First-principles data

r2SCAN+rVV10 run on Si3N4 (amorphous, surface NH2: 4.3 nm⁻², surface NH: 4.3 nm⁻²), etch step (*N)SiF3 + HF(g) + H2O(g) → *NH + H2O(g) + SiF4(g) (HF breaking the last Si-N back bond, with H2O as the proton's relay; once the site has reacted with 2 HF), at the Si that starts bonded to F at 1.58, F at 1.58, F at 1.58 and N at 1.67 Å, whose 1.67 Å bond breaks, 1.16 nm² cell (remark: its edge-sharing tetrahedra may be unusually reactive; one patch of a glass that a learned potential made; one site of one small amorphous model; the surface is metastable, as it has a lower form) finished: new N-H bond length in the product = 1.01 Å
r2SCAN run on an extra Rh atom in amorphous SiO2 of low density, charge +2, Fermi level at mid-gap, mean over cells' lowest sites (remark: not checked against measurements; the glass is a bond-switching model) finished: dissolution energy relative to bulk Rh = 6.54 eV, solution energy (atomic Rh reference) = 1.13 eV
rev-vdW-DF2//r2SCAN+rVV10 run on α-cristobalite SiO2(101) with 4.9 F per nm², ligand transfer F* + Al(CH3)2(OCH3) → OCH3* + AlF(CH3)2, which hands OCH3 to a top Si atom (originally bonded to 3 O and 1 F), 1.63 nm² cell (remark: r2SCAN+rVV10 missed its lab check on barriers; no saddle was found) finished: activation energy from the adsorbed state = 0.67 eV, overall activation barrier including product desorption (maximum energy increase from any state to a subsequent one) = 0.67 eV
RPBE//rev-vdW-DF2 run on the reaction CH3CH(CH3)OH* → CH3CH(CH2)OH* + H* on Ru(0001) precovered with 1.3 cod per nm², 1.59 nm² cell, cod: 1,5-cyclooctadiene (remark: the reactant is unbound in this method, so this means little) finished: energy barrier for the surface reaction from the adsorbed initial state = 1.13 eV